Calculated properties

compound, symmetry, method, result
Li₄MnW₃O₁₂, "P2, no. 3", r2SCAN+U, electron mass (along b) 2.0 m_e; electron mass (at 13° from [10−1]) 2.1 m_e; electron mass (at 14° from [101]) 4.8 m_e
Ba₄ZrAs₄, "P4₂/nmc, no. 137", r2SCAN+rVV10, electron mass (in the ab plane) 0.69 m_e; electron mass (along c) 0.96 m_e
PbNi₃(P₂O₇)₂, "P2₁/c, no. 14", r2SCAN+U, electron mass (along b) 25 m_e; electron mass (along a) 40 m_e
Cs₂KZrF₆, "R3̄, no. 148", DFT-r2SCAN, electron mass (in the ab plane) 1.5 m_e; electron mass (along c) 2.1 m_e
BaPtS2, Cmcm, r2SCAN+rVV10, electron mass (along c) 0.42 m_e; electron mass (along a) 0.86 m_e; electron mass (along b) 0.92 m_e
Pb₃Si₂B₆O₁₆, "P1̄, no. 2", DFT-r2SCAN, electron mass (at 16° from [11−1]) 0.75 m_e; electron mass (at 11° from [111]) 1.2 m_e; electron mass (at 12° from [1−10]) 1.5 m_e
C₂₀H₁₆N₄O₁₆Pr₂, "P1̄, no. 2", r2SCAN+rVV10, electron mass (at 10° from [1−11]) 4.6 m_e; electron mass (at 19° from the normal to the ac plane) 7.0 m_e; electron mass (at 25° from a) 18 m_e
CaLaBiTe, "R3m, no. 160", r2SCAN+rVV10, electron mass (in the ab plane) 0.32 m_e; electron mass (along c) 0.30 m_e
Cs₅ReO₆, "C2/m, no. 12", DFT-r2SCAN, electron mass (at 12° from the normal to the ab plane) 0.81 m_e; electron mass (at 12° from a) 1.0 m_e; electron mass (along b) 1.1 m_e
CaSbF₅, "Pbcm, no. 57", DFT-r2SCAN, electron mass (along b) 0.71 m_e; electron mass (along c) 1.1 m_e; electron mass (along a) 1.1 m_e
LiGaOS, "Pmc2₁, no. 26", DFT-r2SCAN, electron mass (along a) 0.27 m_e; electron mass (along c) 0.37 m_e; electron mass (along b) 0.41 m_e
LaIr₂O₆, "P3̄1m, no. 162", DFT-r2SCAN, electron mass (in the ab plane) 3.6 m_e
C15H19NO3S, P-1, r2SCAN+rVV10, electron mass (at 22° from [110]) 3.4 m_e; electron mass (at 9° from [101]) 4.1 m_e; electron mass (at 6° from [1−1−1]) 15 m_e
C₁₃H₁₀N₄O, "P1̄, no. 2", r2SCAN+rVV10, electron mass (at 3° from the normal to the bc plane) 1.1 m_e; electron mass (at 2° from b) 3.4 m_e
HgCd2O3, R-3m, DFT-r2SCAN, electron mass (in the ab plane) 0.22 m_e; electron mass (along c) 0.18 m_e
KNaMoO₄, "P2₁/m, no. 11", DFT-r2SCAN, electron mass (at 17° from a) 3.6 m_e; electron mass (along b) 6.5 m_e; electron mass (at 17° from the normal to the ab plane) 8.7 m_e